Formula  Space group  Case  Method  Bulk resistivity at room temperature [μΩ cm]  observed
cubic HfAl3  Pm-3m  on the lattice of HfIr3  DFT-PBEsol  5.7  unstrained HfAl3 (I4/mmm): resistivity 16.8 μΩ cm (293 K)